Simulation summary

Compound, Space group, System, Method, Remark, Result
ruthenium, "P63/mmc, hexagonal", "under uniaxial compression along [10-10], all other stress components relaxed", DFT-r2SCAN, -, strain energy (at 0.8% compressive strain) 1.5 meV/atom; strain energy (at 2% compressive strain) 9.2 meV/atom; strain energy (at 4% compressive strain) 38.2 meV/atom; strain energy (at 6% compressive strain) 89.5 meV/atom; strain energy (at 8% compressive strain) 164.8 meV/atom; strain energy (at 10% compressive strain) 263.7 meV/atom
gaseous AuMe(CNMe)⁺, -, "doublet, cation of: methyl(methyl isocyanide)gold", ωB97X-D3(BJ), -, shortest Au-C distance (center to ligand) 2.041 Å; longest Au-C distance (center to ligand) 2.130 Å; C-Au-C angle 180 degrees
α-cristobalite SiO2(101) surface with 4.9 single silanol groups per nm², -, "Cl atom (bonded to Nb; Cl-Nb 2.36 Å; one of 4 alike) of intact adsorbed NbCl5, coverage 0.61 × 10¹⁴ cm⁻²", HSE06 ΔSCF on r²SCAN+rVV10 geometries, not checked against measurements, "core-level Cl 2p3/2 binding-energy shift (relative to Cl bonded to Nb in gaseous NbCl5, 2.27 Å from its heavy neighbour) -1.44 eV"
amorphous InGaZnO4, -, "O atom (bonded to 1 In, 1 Ga and 2 Zn at 1.81 to 2.58 Å), pristine, quenched model 3", r²SCAN with semicore states, such values missed their lab check; a learned potential made the glass, quadrupole coupling C_Q of ¹⁷O -3.42 MHz